First-principles data

[r2SCAN on HSE06 geometries] monoclinic hafnium oxide, Os_Hf, charge +1, spin 3/2, about C1 symmetry, nucleus: Hf with 7 O at 2.04 to 2.21 Å, 3.19 Å from the atom with the most spin: net unpaired spin inside the atomic Voronoi polyhedron = 0.004 electrons